DFT results

formula	space group	case	experiment	method	result
strontium titanium carbide SrTiC	Pmmn	-	-	DFT-r2SCAN	maximum on-site magnetic moment 0.25 μ_B; net magnetization 0.00 T; unsigned degree of spin polarisation at E_F 0.00 %; magnetic energy difference ΔE = E_other − E_FM (lowest-energy other order) -26 meV per magnetic atom
nickel gallium arsenide Ni₃Ga₂As	Pmn2₁	-	-	DFT-r2SCAN	bulk modulus K 143 GPa
Ba2VO4	P21/c	-	-	r²SCAN+U	computed smallest direct gap 1.06 eV
strontium tin oxide Sr₃SnO₄	Cmc2₁	-	-	DFT-r2SCAN	net magnetization 0.00 μB/atom
molybdenum germanide Mo₉Ge	C2/m	-	-	DFT-PBEsol	ρ 10.25 g/cm3; total density of states (TDOS) at E_F 0.55 per eV per atom
Li₂B₄O₇	I4₁cd	start: r²SCAN	optical gap 7.3 eV (absorption edge)	G0W0@r²SCAN	smallest direct energy gap from single-shot GW with r²SCAN orbitals and eigenvalues 9.50 eV; smallest vertical gap minus band gap by single-shot GW on r2SCAN orbitals 0.08 eV
Mg2TiO3	P-3m1	-	-	r²SCAN+U	computed smallest direct gap 1.47 eV
tin niobium oxide SnNb₂O₅	P-1	-	-	r²SCAN+rVV10	ρ 5.68 g/cm3; signed distance to the hull of all other phases (positive above) 62 meV/atom; cohesive energy 6.41 eV atom⁻¹; total density of states (TDOS) at E_F 0.14 per eV per atom
NaMgZnTa₂N₅	Cc	-	-	DFT-HSE06	computed E_g 3.70 eV
gold molybdenum nitride AuMoN	P4/nmm	-	-	DFT-r2SCAN	volume per atom 13.9 Å³ per atom
copper titanium oxide Cu₂Ti₂O₅	C2/c	-	-	DFT-r2SCAN	net magnetization 0.00 μB/atom
Fe₃(PO₄)(OH)₆·3H₂O	C2	-	-	r²SCAN+U+rVV10	volume per atom 8.8 Å³ per atom
YBiHfO5	Pbca	-	-	r²SCAN+rVV10	E_form -3.10 eV atom⁻¹
potassium thallium scandium fluoride KTl₂ScF₆	Fm-3m	-	-	DFT-HSE06	computed smallest direct gap 5.99 eV
ReSi2O6	P-31m	-	-	DFT-r2SCAN	bulk modulus K 296 GPa
manganese gallium phosphide Mn₂Ga₆P	P-42₁m	-	-	DFT-r2SCAN	volume per atom 17.3 Å³ per atom